First-principles data

formula & case & method & remark & result \\
\hline
amorphous Ga-Zn oxide (Ga:Zn = 1:1) & O atom (bonded to 2 Ga and 1 Zn at 1.83 to 2.00 Å), defect-free, quenched sample 5 & LAK on r2SCAN geometries & such values missed their lab check; a learned potential made the glass & oxygen-17 quadrupolar coupling C_Q 5.12 MHz \\
Si$_{40}$O$_{70}$ model of amorphous SiOₓ with x = 1.75 & reaction Si-Si + NH3 → Si-NH2 + H-Si of one molecule with one Si-Si bond, at one representative 2.35 Å bond, attacked Si coordinated to 3 O and 1 Si, leaving Si coordinated to 3 O and 1 Si at 102°, 103° and 132° to that bond & r2SCAN+rVV10 & not checked against measurements; the glass is a bond-switching model & pre-reaction complex (PRC) formation energy from the free gas molecule and the empty glass host -0.58 eV \\